Computed values

We ran G0W0 with spin-orbit coupling on bismuth oxysulfide (space group No. 58) and found that its theoretical band-gap energy is 1.37 eV. We ran r2SCAN on K₃BAs₂ (space group No. 15) and found that its theoretical band-gap energy is 1.84 eV. We ran HSE06 on copper antimony disulfide (space group No. 36) and found that its theoretical band-gap energy is 1.00 eV. Experimentally, CuSbS2 (phase not stated) has a band gap of 1.55 eV (300 K, indirect, optical absorption). We ran HSE06 on Ba₂PCl (space group No. 166) and found that its theoretical band-gap energy is 1.90 eV. When Ga₄P₃HS (space group No. 31) is calculated with HSE06, the theoretical band-gap energy is 2.46 eV. We ran r²SCAN+rVV10 on PbSb2Te4 (space group R-3m) and found that its theoretical band-gap energy is 0.36 eV. When GaAlV₂O₈ (space group No. 3) is calculated with r2SCAN, the theoretical band-gap energy is 1.79 eV. We ran r2SCAN on ThNiGe (space group F-43m) and found that its theoretical band-gap energy is 0.41 eV.